According to r²SCAN+rVV10, the (210) surface plane of Bi3In5Sn [P-43m, no. 215] has an E_surf of 0.52 J/m².
At the r²SCAN+rVV10 level, Ba3BiKPb [Pmc2_1, no. 26] shows a crystallographic density Dx of 5.51 g/cm^3 and a cohesive energy Ec of 3.02 eV atom⁻¹.
At the r²SCAN+rVV10 level, CuGaGeP3 [C2, no. 5] shows an E_compound − E_competing phases of 43 meV atom⁻¹, a cohesive energy Ec of 3.87 eV atom⁻¹ and a DOS at EF of 0.13 per eV per atom.
According to r²SCAN+DMFT at 600 K, paramagnetic, Sr2CoN2 [I4/mmm] (double counting: following, bands: r2scan, kelvin: 600) has an Eg (DMFT, paramagnetic) of 1.9 eV, a largest long-lived local moment of the paramagnet along a single axis from dynamical mean-field theory of 2.70 μB and a largest unscreened (instantaneous) local moment along one axis within DMFT of 2.81 μB.